Computed values

| compound | space group | method | result | measured |
|---|---|---|---|---|
| TaLaSr2O6 | C2/m | r2SCAN shifted to the HSE06 gap | n (E ∥ b, λ = 589 nm) 2.00; principal refractive index at 589 nm (6° from a) 2.00; index of refraction at 589 nm almost perpendicular to the ab-plane 2.03 | - |
| PdLiRb2F6 | I4/mmm | r2SCAN shifted to the HSE06 gap | index of refraction at 589 nm for light polarized perpendicular to the c-axis 1.66; real part of the refractive index for E ∥ c at 589 nm 1.63 | - |
| Sr3Tl2Br8 | C2/m | r2SCAN+rVV10 shifted to the HSE06 gap | refractive index along c* at a wavelength of 589 nm 1.82; n (E ∥ b, λ = 589 nm) 1.82; a-axis refractive index at 589 nm 1.84 | - |
| Mn5Fe4O12 | P-1 | r2SCAN+U shifted to the HSE06 gap | refractive index at 589 nm in a direction 31° from the b axis 2.71; n(589 nm) at 36° from c 2.76; principal refractive index at 589 nm (17° from a) 2.86 | - |
| CaCrP2O7 | P-1 | r2SCAN+U shifted to the HSE06 gap | n(589 nm) at 40° from c 1.65; principal refractive index at 589 nm (50° from a) 1.67; refractive index at 589 nm in a direction 42° from the b axis 1.68 | - |
| C15H9BrN2O | P-1 | r2SCAN+rVV10 shifted to the HSE06 gap | refractive index at 589 nm in a direction 35° from the b axis 1.56; principal refractive index at 589 nm (35° from a) 1.95; n(589 nm) at 39° from c 2.58 | - |
| GaTlNa2Br4 | P2/m | r2SCAN+rVV10 shifted to the HSE06 gap | a-axis refractive index at 589 nm 2.06; n (E ∥ b, λ = 589 nm) 2.06; refractive index along c* at a wavelength of 589 nm 2.14 | - |
| SrGeS2 | C2/m | r2SCAN+rVV10 shifted to the HSE06 gap | n (E ∥ b, λ = 589 nm) 0.79; index of refraction at 589 nm almost perpendicular to the ab-plane 2.36; principal refractive index at 589 nm (3° from a) 2.50 | - |
| gadolinium digermanate | C2/m | r2SCAN shifted to the HSE06 gap | n(589 nm) at 5° from c 1.79; n (E ∥ b, λ = 589 nm) 1.82; principal refractive index at 589 nm (axis close to the bc-plane normal) 1.84 | Gd2Ge2O7 (phase not stated): refractive index = 1.922 |
| NdSeCl | Pnma | r2SCAN+rVV10 shifted to the HSE06 gap | a-axis refractive index at 589 nm 2.28; n (E ∥ b, λ = 589 nm) 2.37; real part of the refractive index for E ∥ c at 589 nm 2.54 | - |
| Cd3AsI2Cl | Pm | r2SCAN+rVV10 shifted to the HSE06 gap | a-axis refractive index at 589 nm 2.49; n (E ∥ b, λ = 589 nm) 2.59; refractive index along c* at a wavelength of 589 nm 2.68 | - |
| Fe5(TeO3)6Cl2 | P1 | r2SCAN+U+rVV10 shifted to the HSE06 gap | n(589 nm) at 18° from c 2.32; refractive index at 589 nm in a direction 41° from the b axis 2.38; principal refractive index at 589 nm (13° from a) 2.49 | - |